Simulation summary

With N12, we obtain for tetragonal Mg2Cs2AsSb (P4mm) (remark: without LO-TO splitting) a highest zone-center phonon frequency of 263 cm-1. Calculations on Cs4MoWO4S4 (C2) with PBEsol yield a bulk modulus of 13 GPa. Calculations on trigonal SnWSe3Te (P3m1) with OFR2 yield a density of states within about 0.4 eV of the Fermi level of 0.385 states/eV per atom. With PBEsol, we obtain for Na4AuBr2Cl (P2/m) a bulk modulus of 22 GPa. Calculations on InGaB4N6 (Cm) with r2SCAN (remark: doubtful) yield a static dielectric constant of 10.6. Calculations on Al2PAs (R-3m) with GFN1-xTB (tight binding) yield an elastic constant C44 of 19.04 GPa, a Poisson's ratio (Hill average) of 0.311, a Vickers hardness (empirical estimate) of 3.468 GPa, a longitudinal speed of sound in a polycrystal of 5.388 km/s, a transverse speed of sound in a polycrystal of 2.821 km/s and an elastic Debye temperature of 330.4 K. With LDA, we obtain for orthorhombic Ag4PdRh (Pmmm) a formation energy of 0.12 eV/atom. With HSE12, we obtain for rhombohedral SnRbSb (R3m) a calculated smallest direct gap of 0.952 eV. Calculations on tetragonal Li6S2Se (I4/mmm) (ε_biax = -0.75% in the (001) plane) with r2SCAN yield a strain normal to the (001) plane of 0.346 %. Calculations on tetragonal CuAgZr2 (P4/mmm) with PBEsol yield an elastic Debye temperature of 292.8 K. With PET-OMat-S (machine-learned potential), we obtain for monoclinic Bi2Sn2Te5 (Cm) a bulk modulus of 25 GPa. With PBEsol, we obtain for monoclinic AlGa2InSb2As2 (Cm) a volume of 26.9 Å³/atom.